Simulation summary

- Ga2AlP3 in P3m1: LDA theoretical minimum direct band gap 1.623 eV